Simulation summary

formula & symmetry & method & maximum local magnetic moment [μB] & μ_0M_s [T] & lowest energy among non-FM spin configurations, referenced to FM [meV per magnetic atom] \\
\hline
Cu2MnSiTe4 & I-42m & r²SCAN & 4.37 & 0.00 & -5 \\